compound; symmetry; system; functional; remark; result
second transition state in the aqueous cleavage of the Si-H bond of SiH2F-H by OH⁻; -; "3 further explicit waters, etchant at 1 mol/L, associative path; at this point: Si-H breaks and 2 H transfers"; ωB97M-V/SMD//B3LYP-D4; -; "Wiberg bond order between the central Si and the leaving H 0.28; intrinsic atomic orbital partial charge on the central silicon atom 1.32 e; IAO charge on the leaving H -0.29 e"
the reaction CCHCH2CHC* + O* → CCHCHCHC* + OH* on Ir(111); -; -; rev-vdW-DF2; a much lower path may exist; "r(C···H) of the scissile bond in the transition structure 1.27 Å; H···O distance in the TS geometry (bond making) 1.35 Å; abs(ν_imag) at the TS, rigid slab 1008 cm^-1; net Bader charge of the adsorbate at the transition state -1.10 e; ZPE(TS) − ZPE(reactant state) -0.14 eV"
wurtzite polymorph of ZnO; -; (0001) thin film under -2% epitaxial strain, equal biaxial, single domain; GGA-PBEsol; "not checked against measurements; may be wrong, to judge by measurements"; d33,f along the film normal 4.02 pm/V
In-Ga-Zn oxide (amorphous, 4:1:1 metal atomic ratio); -; "In atom (neighbours O at 2.05, 2.11, 2.15, 2.23, 2.30 and 2.62 Å; nearest metal Ga at 3.18 Å; 4.9 Å from the defect) at an O vacancy (charge +1; the missing O was bonded to 3 In and 1 Zn; nearest metals In at 2.2 Å, In at 2.3 Å, Zn at 2.6 Å, In at 2.6 Å and Ga at 3.3 Å)"; LAK on r2SCAN geometries; "a learned potential made the glass; it may ionize in a larger cell; this form is never the stable one in HSE06"; "integrated s spin density within the atom's PAW sphere 0.004 electrons; on-site p spin magnetisation within the PAW radius 0.001 electrons; l = 2 spin population in the atom's PAW augmentation sphere 0.000 electrons"
surface reaction MoF4(ads) → MoF3(ads) + F(ads) on the Mo/N-terminated (001) plane of β-Mo2N; -; -; optB88-vdW//rev-vdW-DF2; this method puts whole depositions too far uphill; reaction energy with each species adsorbed separately 0.32 eV
amorphous In-Ga-Zn oxide (In:Ga:Zn = 1:1:2); -; "Ga atom (bonded to 4 O; 2.70 Å from the defect) at an O vacancy holding two H (charge 0; as two H on metals; the missing O was bonded to 1 In, 1 Ga and 2 Zn; nearest metals In at 1.9 Å, Zn at 2.4 Å, Zn at 2.4 Å, Ga at 2.7 Å and Zn at 3.4 Å)"; r²SCAN; "not checked against measurements; a learned potential made the glass; includes a lasting rearrangement of the glass; with the core hole its sign may differ"; "initial-state ΔBE(Ga 1s) vs. the Ga mean in the defect-free film 0.10 eV; Ga 1s binding energy shift without final-state effects, relative to the same atom in the absence of the defect -0.27 eV"
a-SiO2 with 4.1 OH/nm²; -; etch step (*O)2SiF(OH) + HF(g) → (*O)SiF2(OH) + *OH (HF breaking the Si-O back bond), initial first coordination shell of one Si: F at 1.59 Å and O at 1.59, 1.61, 1.63 Å, in-plane cell area 1.45 nm²; ωB97M-V//r2SCAN+rVV10 with a CCSD(T) cluster correction; "r2SCAN+rVV10 missed its lab check on barriers; a higher saddle may lie on the way; one patch of a glass that a learned potential made; one site of one small amorphous model; the reference surface relaxed to a lower form; the surface is metastable, as it has a lower form"; "energy barrier from the adsorbed state 1.27 eV; transition-state energy vs. reactants at infinite separation 0.58 eV; energy barrier for the back reaction 0.92 eV"
dissociation of GeCl3Br into GeCl2Br and Cl in the gas phase; -; -; B2GP-PLYP-D3(BJ)//ωB97X-D3(BJ); not checked against measurements; BDE(0 K) 3.71 eV
Al; Fm-3m, cubic; pair of substitutional Cu and Ti atoms on the Al sublattice, supercell of 108 sites, pair distance 4.85 Å, ideal sites 4.88 Å apart, 2 shared host neighbours; RPBE on rescaled r2SCAN geometries; "the same calculation in r2SCAN missed its lab check on indium's pairs in Cu and Ag; takes r2SCAN's k-mesh correction, which is too large for this functional; may not be converged with the k-mesh"; E_b (positive if bound) 0.070 eV
zinc-blende InP; -; Va(In), net magnetization 2 μB (q = -1), 1 μB (q = -2); HISS; "the same atoms are lower as another defect; the spin is unsure; the carrier changes its orbital on the way; such barriers missed their lab check, and real ones can be far lower"; "Marcus activation energy for electron capture by the defect in charge state -1 0.06 eV; Marcus barrier for hole capture in charge state -2 0.15 eV"
HF-modified AlN(0001) (8.0 HF adsorbed per nm², top Al initially 75% NH2-capped and 25% NH3-capped); -; removal of one surface atom as NH3(g), A = 1.00 nm² per surface cell; HSE06//r2SCAN+rVV10; "not checked against measurements; an upper bound; the polar slab has an unscreened field"; removal energy at the easiest site found, with any ligands taken from the surface 0.34 eV
tetragonal Y:HfO2 (space group P42/nmc) with 12.5% Y on the cation sublattice, 3.12% compensating vacancies on the O sublattice and sequential dopant filling of adjacent cation layers perpendicular to the polar phase's c axis; -; σ = 0, Hf28Y4O62 supercell; LDA; "not checked against measurements; the tetragonal cell is distorted, and is tetragonal only on average"; tr(ε_∞)/3 5.04
amorphous In-Ga oxide (In:Ga = 1:1); -; "Ga atom (bonded to 4 O; 2.82 Å from the defect) at interstitial H (charge -1; as a hydroxyl; nearest metals Ga at 2.5 Å, In at 2.7 Å, Ga at 2.8 Å, In at 3.1 Å and Ga at 3.3 Å)"; LAK on r2SCAN geometries; "such values missed their lab check; a learned potential made the glass; it may ionize in a larger cell; metals trap two of the electrons, and in HSE06 such forms are almost never as stable as charge +1; includes a lasting rearrangement of the glass"; ⁷¹Ga QCC (C_Q) -9.0 MHz
gaseous TeO2(OH)2; -; name: dihydroxodioxotellurium; B2GP-PLYP-D3(BJ)//ωB97X-D3(BJ); not checked against measurements; "ionization energy without geometry relaxation 11.82 eV; adiabatic ionization potential 11.04 eV; vertical electron affinity EA_v 1.13 eV; adiabatic electron affinity EA_ad 2.31 eV; VDE of the anion 3.66 eV"
step in which adsorbed CH2CHC(O)CHCCHC and adsorbed O react to give adsorbed CHCHC(O)CHCCHC and adsorbed OH on Ni(111); -; -; rev-vdW-DF2; this method missed its lab check; transition-state energy relative to the separately adsorbed reactants 1.51 eV
wurtzite AlN with Y on 8.33% of the cation sites, with the dopants confined to every second basal plane; -; stress-free, Al44Y4N48 cell; LDA; the same calculation in r2SCAN+rVV10 missed its lab check; k_t^2 9.3 %
Cl-loss channel forming TaO2⁻ in DEA to gaseous TaO2Cl; -; -; r2SCAN-D4//ωB97X-D3(BJ); not checked against measurements; reaction threshold energy from thermochemistry at 0 K 2.66 eV
zircon (ZrSiO4); -; N(O), charge 0, spin 1/2, about Cs symmetry, nucleus: Zr with 7 O at 2.12 to 2.30 Å and 1 N at 2.19 Å, 2.19 Å from the atom with the most spin; HSE; -; "⁹¹Zr nuclear quadrupole coupling constant (NQCC) -27.9 MHz; η_EFG 0.81; Voronoi spin population of the atom -0.003 electrons; PAW-sphere s spin population of the atom -0.003 electrons; spin-up minus spin-down p occupation in the atom's PAW sphere -0.001 electrons; d contribution to the site's PAW-sphere spin magnetisation -0.005 electrons"
Fe2P-type Pd2Si; -; -; r2SCAN + SOC; not checked against measurements; "combined area of the spin-up and spin-down Fermi surfaces 16.3 Å⁻²; Fermi velocity averaged over the Fermi surface 7.66 ×10⁵ m/s; g(E_F), electronic density of states per atom at the Fermi level 0.193 states/(eV atom)"
aminated m-HfO2(001) with 3.8 bridging NH2 and 3.8 bridging OH per nm²; -; etch step *Hf + *OH + HF(g) → *Hf-F + H2O(g) (HF turning OH into H2O), A = 1.06 nm² per surface cell; rev-vdW-DF2//r2SCAN+rVV10; "not checked against measurements; the surface is metastable, as it has a lower form"; "energy barrier from the adsorbed state 0.09 eV; transition-state energy vs. reactants at infinite separation -0.30 eV"
TiC; Fm-3m; cleavage on the (311) plane, cut between atomic planes 0.65 Å apart, with C outermost on one side and Ti on the other; r²SCAN; r2SCAN probably overstates the clean faces' magnetism; "maximum local magnetic moment at a rigid opening of 1.9 Å 0.31 μB; maximum local magnetic moment at a rigid opening of 2.6 Å 0.46 μB; maximum local magnetic moment at a rigid opening of 3.6 Å 0.56 μB; max. atomic magnetic moment (rigid cleavage, fully separated) 0.65 μB"
near-interface Si dangling bond (back bonds: 2 Si, 1 O) in a HfO2/SiO2/Si(001) stack; -; 0.5 Å into the Si from interface 4, the lower (001) face of Si against SiO2, total charge +1, reaction: Si-H + H on an anion → bare Si + H2; r2SCAN + harmonic transition-state theory; "one path at one site in one model; the reactants have a lower arrangement; only H's modes are counted; no tunnelling; the same calculation in HSE06 missed its lab check"; "ratio of forward rate constants for H and D, k_f(H)/k_f(D), at 125 °C 5.9; ratio of forward rate constants for H and D, k_f(H)/k_f(D), at 400 °C 3.0"
In-Ga-Zn oxide (amorphous, 1:3:2 metal atomic ratio); -; O atom (bonded to 1 In, 1 Ga and 1 Zn at 1.83 to 2.19 Å), pristine structure from quench run 5; LAK on r2SCAN geometries; "such values missed their lab check; a learned potential made the glass"; NQCC C_Q for ¹⁷O 5.42 MHz
V_O in TaN(001)/a-Al2O3/TaN(001) with 4.8 additional O/nm²; -; distance to the outermost electrode plane 4.1 Å, interface 1, in am-Al2O3, coordination 3 Al, sheet density 8.0×10¹³ cm⁻²; r²SCAN; "one site in one model; includes a wider rearrangement of the stack; only its sign was checked against measurements"; electron injection barrier shift (positive = EWF increase) -0.04 eV
the reaction MoO2Br2(g) + 3 SiH4(g) → Mo(s) + SiBr2(g) + 2 SiO(g) + 6 H2(g); -; -; r2SCAN+rVV10//rev-vdW-DF2; this method missed its lab check, putting depositions too far uphill; "E_elec(products) − E_elec(reactants) 4.03 eV; Δ_rG at 200 °C, p_i = 1 bar for every gas 0.76 eV; Δ_rG at 300 °C, p_i = 1 bar for every gas 0.14 eV; Δ_rG at 400 °C, p_i = 1 bar for every gas -0.49 eV"
Al2Nb3C; P4132, cubic; cell and coordinates from the r²SCAN meta-GGA; LAK + Boltzmann transport with a constant mean free path; the same calculation in r2SCAN missed its lab check; "effective carrier density derived from the magnitude of the averaged Hall coefficient at 295 K 0.530 ×10²² cm⁻³; Hall-effect mobility at 295 K per nm of carrier mean free path 3.47 cm2/V·s"
wurtzite Al0.67Sc0.33N with Zn on 2.08% of the cation sites and O on 2.08% of the anion sites; -; stress-free, one quasi-random Al31Sc16ZnN47O cell, single domain; LDA; the same calculation in r2SCAN+rVV10 missed its lab check; "d33 41.4 pm/V; d31 -14.3 pm/V; d15 -2.7 pm/V; d33,f piezo coefficient of a clamped thin film (c-axis direction) 18.27 pm/V"
3C-SiC; -; Na(Si), chemical potentials referenced to the elemental phases; rev-vdW-DF2 with HSE06 band edges; "not converged with the cell's size; not checked against measurements"; "formation energy with the Fermi level at midgap 7.24 eV; favoured charge state with the Fermi energy at the middle of the band gap 0.00 e"
gaseous RhHCp(OH)(CO); -; -; ωB97X-D3(BJ); -; permanent electric dipole moment (μ) 3.64 D
NbI surface species on a NbSi2(10-12) slab with silicon termination; -; -; rev-vdW-DF2; this method missed its lab check; formation energy w.r.t. Nb(s) + HI(g) + H2(g) -2.01 eV
monoclinic ZrO2; -; Ru(Zr), in the q = -2 charge state; r²SCAN; -; "Bader charge on a single O atom at 2.0 Å from the defect centre -1.21 e; net Bader charge of one oxygen atom located 2.1 Å from the center of the defect, for the lower-valued of 2 kinds of site there -1.29 e; q_Bader(O) at 2.1 Å from the defect centre (mean of 2 atoms, higher-valued of 2 distinct sets there) -1.22 e; Bader charge on a single O atom at 2.2 Å from the defect centre -1.32 e; Bader charge on a single O atom at 2.3 Å from the defect centre -1.30 e; Bader charge on a single O atom at 2.9 Å from the defect centre -1.31 e"
gas-phase reaction Y(NiPr2)3 → YH(NiPr2)2 + iPrN=CMe2; -; -; r2SCAN-D4//PBE0-D3(BJ); not checked against measurements; 298 K reaction enthalpy 177.2 kJ/mol